zincblende indium(III) antimonide, H at the Sb position (H_Sb) | DD-RSH-CAM (remark: this charge state isn't settled) | nearest-neighbour H–In distance, charge state 0: 1.78 Å | off-centre displacement of the H atom at charge 0: 1.04 Å